DFT results

monoclinic TaNbP2 (Pm)
functional: r2SCAN
average of the 5 shortest interatomic distances from the P site: 2.489 Å

rhombohedral BiScSTe2 (R3m)
functional: PET-MAD-S 1.6 (machine-learned potential)
remark: doubtful: it includes the strain energy of another functional's geometry
E_f: -1.01 eV atom⁻¹

monoclinic Tl2ZnHfS4 (C2/m)
functional: r2SCAN
calculated band gap Eg: 1.21 eV

trigonal GaAlPSb (P3m1)
functional: PBE
remark: doubtful: the gap is so narrow that the bands may be inverted
reciprocal of the direction-averaged inverse hole effective mass: 0.155 m₀

tetragonal Sn3C2Ge (I-4m2)
functional: PET-OMAD-S (machine-learned potential)
elastic tensor component C44: 62.91 GPa
Poisson's ratio νH in the Hill approximation: 0.287
Vickers hardness (empirical model): 6.952 GPa
polycrystalline longitudinal elastic wave velocity vl: 4.896 km s⁻¹
aggregate shear-wave velocity VS: 2.678 km s⁻¹
Debye characteristic temperature from elastic data: 330.2 K

clinoenstatite (magnesium metasilicate), shear strain of +2.25% between the [010] and [001] directions
functional: HSE06@PBE
calculated band gap Eg: 6.49 eV
lab value: unstrained MgSiO3 (enstatite, Pbca): band gap 8.8 eV (300 K, normal-incidence specular reflectance)

NbTaMo2 (Fm-3m), -1% biaxial strain in the (001) plane
functional: optB86b-vdW
density of electronic states g(E) within roughly 0.2 eV on either side of the Fermi level: 0.575 states/eV per atom

ReRh (P4/mmm), +1% uniaxial strain along [110]
functional: PBE
density of electronic states g(E) within roughly 0.2 eV on either side of the Fermi level: 0.964 states/eV per atom
mean Fermi speed: 4.973 10⁵ m/s
strain energy per atom: 1.536 meV atom⁻¹
uniaxial stress σ (positive in tension): 3.313 GPa